DFT results

According to PBEsol, the neutral point defect Au_Pd in SnAuPd2 [P4/mmm, no. 123] (32-atom simulation cell) has a near-Fermi-level density of states (DOS, window half-width ≈ 0.4 eV) of 0.505 states/eV per atom. According to MS2, AlW4NbN6 [P3m1, no. 156] has a near-Fermi-level density of states (DOS, window half-width ≈ 0.4 eV) of 0.589 states/eV per atom. According to MS-B86bl, CdPd8Te6 [P1] (far pair) has a near-Fermi-level density of states (DOS, window half-width ≈ 0.4 eV) of 0.484 states/eV per atom. According to PBEsol, Sn2Ta [P3212, no. 153] has a near-Fermi-level density of states (DOS, window half-width ≈ 0.4 eV) of 0.428 states/eV per atom. According to r2SCAN, Sc10Bi3Sb5Te2 [Amm2] has a near-Fermi-level density of states (DOS, window half-width ≈ 0.4 eV) of 0.314 states/eV per atom and an alloy formation enthalpy from the I4/mmm parent compounds Sc5Bi4Te and Sc5Sb4Te of 1.851 meV per atom. According to mBEEF, A15 Nb3Ge has a near-Fermi-level density of states (DOS, window half-width ≈ 0.4 eV) of 1.071 states/eV per atom. At the optB88-vdW level, a neutral Ta-on-W antisite (site 2 of 2) in TaW2SnS8 [P3m1] (36-atom cell) shows a near-Fermi-level density of states (DOS, window half-width ≈ 0.4 eV) of 0.299 states/eV per atom. At the HSE06 level, the point defect Ti_Y (3-fold site) in InY3N2 [P63/mmc, no. 194] (1 of 18 replaced) shows a near-Fermi-level density of states (DOS, window half-width ≈ 0.4 eV) of 0.272 states/eV per atom. According to HSE06, Sn3Au3CuIn2 [P3m1, no. 156] has a near-Fermi-level density of states (DOS, window half-width ≈ 0.4 eV) of 0.299 states/eV per atom. According to HSE06, Hf substituting for Ta (next to 8 W) in Ta4W3Ir [Pmmm] (12.5% Hf) has a near-Fermi-level density of states (DOS, window half-width ≈ 0.4 eV) of 0.439 states/eV per atom. According to r2SCAN, Zr4C3Si [P63/mmc, no. 194] (remark: doubtful) has a near-Fermi-level density of states (DOS, window half-width ≈ 0.4 eV) of 0.201 states/eV per atom. According to SCAN+rVV10, La3Pt9ZnB2 [P-3m1] has a near-Fermi-level density of states (DOS, window half-width ≈ 0.4 eV) of 0.215 states/eV per atom. According to r2SCAN, LaPtAuGa2 [Cmme] has a near-Fermi-level density of states (DOS, window half-width ≈ 0.4 eV) of 0.553 states/eV per atom. At the optB88-vdW level, Hf4Ir3Cu [Pmm2] shows a near-Fermi-level density of states (DOS, window half-width ≈ 0.4 eV) of 0.622 states/eV per atom. At the r2SCAN level, ZnLa2Ca [Immm, no. 71] shows a near-Fermi-level density of states (DOS, window half-width ≈ 0.4 eV) of 1.016 states/eV per atom. At the r2SCAN level, Co7Rh5 [P3m1, no. 156] shows a near-Fermi-level density of states (DOS, window half-width ≈ 0.4 eV) of 0.892 states/eV per atom, a spin polarization around the Fermi energy of -36.48 % and a largest single-site spin moment (m_max) of 2.103 μ_B.